Crystal, Space group, Case, Theory, Remark, Result
bare Ru(0001) surface, -, "Hf atom (bonded to 4 Cl, and to 2 Ru of the surface) of intact adsorbed HfCl4, adsorbed at an areal density of 0.99/nm²", r²SCAN on r²SCAN+rVV10 geometries, -, "atoms-in-molecules (AIM) charge on Hf in the ground state 2.04 e; q_Bader(Hf) with the core hole (hole charge included) 1.77 e; number of electrons gained by the adsorbate on core-hole formation from Bader analysis, which overestimates the charge transfer 1.08"
the reaction AlHI* → AlI* + H* on Al/Co-terminated CoAl(110), -, -, harmonic transition-state theory on rev-vdW-DF2, this method missed its lab check on barriers, "log10 of the reverse rate constant in s⁻¹ at 300 °C, per site at unit coverages 11.6"
Si–H bond scission by F⁻(aq) in the silicon model cluster SiH(SiH3)2–H, -, "1 further explicit water, etchant at 1 mol/L, associative path", ωB97M-V/SMD//B3LYP-D4, "this method missed its lab check; with so few waters the separated reactants lie too high, so the etchant seems too reactive", "ΔG‡ at 25 °C (maximum rise in G from the reactants or any prior minimum) 72.1 kJ mol⁻¹; log10 of the Eyring rate constant per bond (s⁻¹) at 25 °C and 1 M etchant 0.2; log10 of the bimolecular Eyring rate constant per bond (L mol⁻¹ s⁻¹, 25 °C, dilute limit) 0.2"
"dried amorphous SiO2 surface with strained, exposed Si and a free OH density of 1.4 nm⁻²", -, "surface Si atom (bonded to 3 O, and to N of the adsorbate; 1.4 Å below the adsorbate-free surface's top heavy atom) beside reacted Ta(NMe2)5 (split into C8H24N4Ta (on O) and C2H6N (on Si)), adsorbed at an areal density of 0.69/nm²", r²SCAN ΔSCF on r²SCAN+rVV10 geometries, "its lab check passed, but had no case like this; one small patch, and a learned potential made the glass; the surface is metastable, as it has a lower form; other products may be lower", "E_B(Si 2p3/2) (adsorbate-free surface E_vac = 0, calibrated to one experimental line) 108.28 eV; Si 2p3/2 core-level shift with respect to the substrate line -0.53 eV; Si 2p3/2 CLS in the initial-state approximation, relative to the substrate peak -0.36 eV; ΔBE_final(Si 2p3/2) vs. substrate peak -0.17 eV"
NbFCl2⁻ + Cl dissociation channel of electron attachment to an isolated NbFCl3 molecule, -, -, CCSD(T)//ωB97X-D3(BJ), not checked against measurements, 0 K thermochemical threshold energy 2.31 eV
a free-standing (100) film of 2 cation layers cut from polar orthorhombic (Pca21) HfO2, -, "polar axis c, bare", PBEsol on r²SCAN+rVV10 geometries, not checked against measurements, E_rel of the parent crystal (reference: bulk monoclinic P21/c) 60.0 meV per cation
clean Si(001)-2×1 treated in a periodic cell of four dimers, -, "reaction Si2H6(g) → SiH3* + SiH3* (dissociative adsorption; the two halves go to facing atoms of two dimer rows) at whichever two nearby dimer atoms give the lowest path (bare Si and bare Si), 1.18 nm² slab cell", rev-vdW-DF2//r²SCAN+rVV10, "r2SCAN+rVV10 missed its lab check on barriers; a spin crossing wasn't calculated; a state with two lone dangling bonds may have a lower, spin-polarized form; its electronic state is in doubt", energy barrier of the reverse step 1.72 eV
splitting of a free SiClBr3 molecule into neutral SiBr3 and Cl fragments, -, -, B2GP-PLYP-D3(BJ)//ωB97X-D3(BJ), not checked against measurements, BDE at 0 K 4.42 eV
reduced-density amorphous InGaZnO4 (ρ = 4.75 g cm⁻³), -, "Zn atom (bonded to 4 O; 3.83 Å from the defect) at an O vacancy holding one H (charge +1; as H on metal; the missing O was bonded to 2 In and 1 Ga; nearest metals Ga at 1.7 Å, In at 2.0 Å, In at 2.4 Å, Ga at 3.3 Å and Zn at 3.8 Å)", r2SCAN, "not checked against measurements; a learned potential made the glass; without the cell's charged background, about 0.2 eV higher per unit of positive charge; with the core hole its sign may differ", initial-state Zn 1s core-level shift (CLS) from the mean Zn binding energy in the defect-free film 0.62 eV; initial-state ΔBE(Zn 1s) vs. the same atom without the defect 0.21 eV
"H-passivated Ge(100)-(2×1), each dimer atom bonded to one H", -, "reaction Ge-H* + ZnEt2 → Ge-ZnEt* + C2H6 (ligand exchange on a hydrogen-ended surface), 1.28 nm² slab cell", r²SCAN+rVV10, not checked against measurements, "E_a from the adsorbed state 1.09 eV; E_TS relative to separated reactants 0.52 eV; E_b,rev referenced to the adsorbed products 2.05 eV; overall reaction barrier, maximum energy rise from any state to a subsequent state, including product desorption 1.09 eV"
O vacancy with 2 La in place of Hf and Zr beside it near the interface of orthorhombic Hf0.5Zr0.5O2(100) on amorphous SiO2, -, "0.3 Å from interface 1, on the orthorhombic Hf0.5Zr0.5O2 side", TASK, one site in one model; a metastable level in HSE06; the same calculation in HSE06 missed its lab check, ε(0/-1) above the valence band of orthorhombic-phase Hf0.5Zr0.5O2 4.58 eV; ε(-1/-2) above the valence band of orthorhombic-phase Hf0.5Zr0.5O2 4.58 eV
the reaction Rh(acac)3* + O* → Rh(CH3C(O)CHC(CH2)O)(acac)2* + OH* on Rh(211), -, acac: acetylacetonate, harmonic transition-state theory on rev-vdW-DF2, this method missed its lab check on barriers, "log10 of the forward rate constant in s⁻¹ at 200 °C, per site at unit coverages 2.5; log10 of the forward rate constant in s⁻¹ at 300 °C, per site at unit coverages 4.1; log10 of the forward rate constant in s⁻¹ at 400 °C, per site at unit coverages 5.2; log10 of the reverse rate constant in s⁻¹ at 300 °C, per site at unit coverages -12.1"
PtAl, No. 198, "free-standing (100) nanofilm (thickness 0.49 nm), 4 atomic layers, both surfaces Al/Pt-terminated and cut 0.92 Å above the next Al/Pt plane, T = 300 K, transport along the higher-conductivity in-plane <100> direction", RPBE on rescaled r²SCAN geometries, not checked against measurements, ballistic conductance per unit width 4.42 G₀/nm; ballistic electrical conductance divided by cross-section area 0.694 ×10¹⁵ S/m²; Sharvin conductance per unit area relative to the bulk value 2.99; ratio of electrical conductivity to that of the bulk for a common constant relaxation time 3.64
reaction Ir(EtCp)(cod)* + H* → Ir(cod)* + EtCpH* on Ir(111), -, "EtCpH: 1-ethylcyclopentadiene, cod: 1,5-cyclooctadiene", harmonic transition-state theory on RPBE//rev-vdW-DF2, "the path may rise further; only an estimate, as no saddle converged", "log10 of the forward rate constant in s⁻¹ at 200 °C, per site at unit coverages -4.9; log10 of the forward rate constant in s⁻¹ at 300 °C, per site at unit coverages -2.0; log10 of the forward rate constant in s⁻¹ at 400 °C, per site at unit coverages 0.0; log10 of the reverse rate constant in s⁻¹ at 300 °C, per site at unit coverages -12.9"
"amorphous multicomponent oxide with In, Ga and Zn cations in a mole ratio of 2:1:1", -, "O atom (of a hydroxyl; neighbours Zn at 1.97 Å (which has 4 O), Zn at 2.02 Å (4 O), In at 2.24 Å (6 O); H at 1.006 Å; 1.01 Å from the defect) at interstitial H (charge +1; as a hydroxyl; nearest metals Zn at 2.2 Å, Ga at 2.4 Å, Zn at 2.4 Å, In at 2.6 Å and In at 2.8 Å)", HSE06 on r²SCAN geometries, such values missed their lab check; a learned potential made the glass, ¹⁷O C_Q -3.66 MHz; η_Q 0.58
decomposition of adsorbed Al(N(CH3)2)3F to adsorbed Al(N(CH3)2)3 and adsorbed F on IrAl(110) terminated by both Al and Ir, -, -, harmonic transition-state theory on rev-vdW-DF2, this method missed its lab check on barriers, "log10(k_f/s⁻¹) at 200 °C 4.2; log10(k_f/s⁻¹) at 300 °C 5.9; log10(k_f/s⁻¹) at 400 °C 7.1; log10 of the reverse rate constant in s⁻¹ at 300 °C, per site at unit coverages 7.4"